Calculated properties

Q: What does r²SCAN give for Pt8Pa (#139)?
A: The Wulff shape elongation is 1.04, the Wulff shape flatness is 1, the Wulff area fraction of the main facet family is 43.9 %, the average surface energy γ_avg of the Wulff particle is 1.66 J m⁻², the formation energy of a 5 nm nanoparticle is -0.342 eV/atom and the sphericity (Wulff construction) is 0.95.

Q: What does r2SCAN+rVV10 give for BiY3O (#221)?
A: The Wulff shape elongation is 1, the Wulff shape flatness is 1, the Wulff area fraction of the main facet family is 55 %, the average surface energy γ_avg of the Wulff particle is 0.77 J m⁻², the formation energy of a 5 nm nanoparticle is -1.362 eV/atom and the sphericity (Wulff construction) is 0.98.

Task: estimate the r²SCAN result for Nb2InB (P63/mmc).
Answer: Wulff shape elongation 1, Wulff shape flatness 1.037, Wulff area fraction of the main facet family 37 %, average surface energy γ_avg of the Wulff particle 2.15 J m⁻², formation energy of a 5 nm nanoparticle -0.189 eV/atom and sphericity (Wulff construction) 0.93

Q: What does r²SCAN give for LaIr2Si2 (I4/mmm)?
A: The Wulff shape elongation is 1, the Wulff shape flatness is 1.253, the Wulff area fraction of the main facet family is 28 %, the average surface energy γ_avg of the Wulff particle is 1.63 J m⁻², the formation energy of a 5 nm nanoparticle is -0.898 eV/atom and the sphericity (Wulff construction) is 0.95.

Q: What does r²SCAN give for SnGe2O6 (#72) (remark: with most of the surface rearranged)?
A: The Wulff shape elongation is 1.39, the Wulff shape flatness is 2.29, the Wulff area fraction of the main facet family is 73 %, the average surface energy γ_avg of the Wulff particle is 0.546 J m⁻², the formation energy of a 5 nm nanoparticle is -1.541 eV/atom and the sphericity (Wulff construction) is 0.71.

Task: estimate the r²SCAN result for GaTcSc4 (#11).
Answer: Wulff shape elongation 1.12, Wulff shape flatness 1.042, Wulff area fraction of the main facet family 17 %, average surface energy γ_avg of the Wulff particle 1.44 J m⁻², formation energy of a 5 nm nanoparticle -0.154 eV/atom and sphericity (Wulff construction) 0.96

Task: estimate the r2SCAN+rVV10 result for CuCaSrGe3 (#69).
Answer: Wulff shape elongation 1.01, Wulff shape flatness 1.01, average surface energy γ_avg of the Wulff particle 1.033 J m⁻², formation energy of a 5 nm nanoparticle -0.431 eV/atom and sphericity (Wulff construction) 0.94

Q: What does r²SCAN give for Tc2TaHf (#225)?
A: The Wulff shape elongation is 1, the Wulff shape flatness is 1, the Wulff area fraction of the main facet family is 53 %, the average surface energy γ_avg of the Wulff particle is 2.961 J m⁻², the formation energy of a 5 nm nanoparticle is -0.179 eV/atom and the sphericity (Wulff construction) is 0.97.

Task: estimate the r2SCAN+rVV10 result for Cu6Sn5 (C2/c).
Answer: Wulff shape elongation 1.03, Wulff shape flatness 1.02, Wulff area fraction of the main facet family 12 %, average surface energy γ_avg of the Wulff particle 1.09 J m⁻², formation energy of a 5 nm nanoparticle 0.139 eV/atom and sphericity (Wulff construction) 0.97

Task: estimate the r²SCAN result for Ta3Y7O18 (#2).
Answer: Wulff shape elongation 1.099, Wulff shape flatness 1.11, Wulff area fraction of the main facet family 28 %, average surface energy γ_avg of the Wulff particle 1.20 J m⁻² and formation energy of a 5 nm nanoparticle -3.522 eV/atom

Q: What does r²SCAN give for InZr2C MAX phase?
A: The Wulff shape elongation is 1.03, the Wulff shape flatness is 1, the Wulff area fraction of the main facet family is 46 %, the average surface energy γ_avg of the Wulff particle is 1.816 J m⁻², the formation energy of a 5 nm nanoparticle is -0.563 eV/atom and the sphericity (Wulff construction) is 0.93.

Task: estimate the r²SCAN result for orthorhombic CaHfO3 (Pnma).
Answer: Wulff shape elongation 1.04, Wulff shape flatness 1.01, Wulff area fraction of the main facet family 41 %, average surface energy γ_avg of the Wulff particle 1.45 J m⁻², formation energy of a 5 nm nanoparticle -3.507 eV/atom and sphericity (Wulff construction) 0.94

Task: estimate the r²SCAN result for Ir3Si4 (#62).
Answer: Wulff shape elongation 1.18, Wulff shape flatness 1.059, Wulff area fraction of the main facet family 36 %, average surface energy γ_avg of the Wulff particle 1.79 J m⁻², formation energy of a 5 nm nanoparticle -0.497 eV/atom and sphericity (Wulff construction) 0.92

Task: estimate the r2SCAN+rVV10 result for Zn8Cu4Li (#139).
Answer: Wulff shape elongation 1, Wulff shape flatness 1.054, Wulff area fraction of the main facet family 30 %, average surface energy γ_avg of the Wulff particle 1.48 J m⁻², formation energy of a 5 nm nanoparticle 0.036 eV/atom and sphericity (Wulff construction) 0.97

Q: What does r2SCAN+rVV10 give for GeNb2Te4 (#14)?
A: The Wulff shape elongation is 1.15, the Wulff shape flatness is 4.89, the Wulff area fraction of the main facet family is 69 %, the average surface energy γ_avg of the Wulff particle is 0.39 J m⁻², the formation energy of a 5 nm nanoparticle is -0.424 eV/atom and the sphericity (Wulff construction) is 0.62.

Q: What does r²SCAN give for Cr4AlCuS8 (#216) (remark: with most of the surface rearranged)?
A: The Wulff shape elongation is 1, the Wulff shape flatness is 1, the Wulff area fraction of the main facet family is 65 %, the average surface energy γ_avg of the Wulff particle is 0.71 J m⁻², the formation energy of a 5 nm nanoparticle is -0.963 eV/atom and the sphericity (Wulff construction) is 0.895.